{"compound": "orthorhombic cobalt tin arsenide Co5SnAs2", "space_group": "Immm", "method": "r2SCAN+rVV10", "near-Fermi-level density of states (DOS, window half-width ≈ 0.2 eV) [states/eV per atom]": 0.575, "degree of spin polarisation around EF [%]": -8.37, "maximum local spin moment [μB]": 1.399}
{"compound": "tetragonal intermetallic Ba2AgMg4Al3", "space_group": "P-4m2", "method": "LDA", "near-Fermi-level density of states (DOS, window half-width ≈ 0.2 eV) [states/eV per atom]": 0.617}
{"compound": "rhombohedral intermetallic Nb2RuCo3", "space_group": "R-3m", "system": "under biaxial strain of +3% in the (0001) plane, other dimensions fixed", "method": "PBEsol", "near-Fermi-level density of states (DOS, window half-width ≈ 0.2 eV) [states/eV per atom]": 1.648, "energy relative to the unstrained structure [meV atom⁻¹]": 40.34, "mean in-plane stress σ∥ (positive = tensile) [GPa]": 15.57}
{"compound": "cubic intermetallic VHg", "space_group": "Pm-3m", "method": "WC", "remark": "not the ground state", "near-Fermi-level density of states (DOS, window half-width ≈ 0.2 eV) [states/eV per atom]": 1.498, "⟨vF⟩ [10⁵ m/s]": 2.658, "degree of spin polarisation around EF [%]": 18.55, "maximum local spin moment [μB]": 1.688}
{"compound": "cubic intermetallic CoNi", "space_group": "Pm-3m", "method": "PBEsol", "near-Fermi-level density of states (DOS, window half-width ≈ 0.2 eV) [states/eV per atom]": 1.794, "⟨vF⟩ [10⁵ m/s]": 2.211, "degree of spin polarisation around EF [%]": -79.25, "maximum local spin moment [μB]": 1.694, "experiment": "CoNi (Fm-3m): ordered moment = 1.8 μB (for Co, neutron diffraction)"}
{"compound": "orthorhombic copper tin telluride Cu2SnTe3", "space_group": "Imm2", "system": "under 2 GPa", "method": "r2SCAN+D3(BJ)", "near-Fermi-level density of states (DOS, window half-width ≈ 0.2 eV) [states/eV per atom]": 0.074}
{"compound": "MgZr3As", "space_group": "Pm-3m", "method": "PBEsol", "near-Fermi-level density of states (DOS, window half-width ≈ 0.2 eV) [states/eV per atom]": 0.746, "Voigt–Reuss–Hill shear modulus [GPa]": 40.95, "Young's modulus E in the Hill approximation [GPa]": 107.0, "elastic modulus C11 [GPa]": 233.7, "elastic modulus C12 [GPa]": 21.47, "elastic modulus C44 [GPa]": 18.88}
{"compound": "rhombohedral palladium selenide Pd2Se3", "space_group": "R-3m", "method": "r2SCAN+rVV10", "near-Fermi-level density of states (DOS, window half-width ≈ 0.2 eV) [states/eV per atom]": 0.315}